Simulation summary

[optB88-vdW//rev-vdW-DF2] the reaction SiH3SiH* → SiH3* + SiH* on Si-terminated NiSi2(111) (remark: not checked against measurements): reaction energy E_rxn, non-interacting separate adsorbates = -0.30 eV
[r2SCAN+rVV10//rev-vdW-DF2] the reaction N2H4* → NH2NH* + H* on Rh(211) precovered with 9.4 NH per nm², 1.07 nm² cell (remark: not checked against measurements; the slab's lower magnetic state isn't used): reaction energy E_rxn, non-interacting separate adsorbates = -0.29 eV
[RPBE//rev-vdW-DF2] the reaction CH3OH* → CH3* + OH* on Ru(0001) (remark: not checked against measurements): reaction energy E_rxn, non-interacting separate adsorbates = -0.56 eV
[rev-vdW-DF2//r2SCAN+rVV10] bare Mo(110) surface, etch step ClF3(g) → Cl (on 3 Mo) + 3 F (each on 3 Mo) (ClF3 breaking its Cl-F bond), 1.12 nm² cell (remark: not checked against measurements): reaction energy relative to the separated reactants = -12.41 eV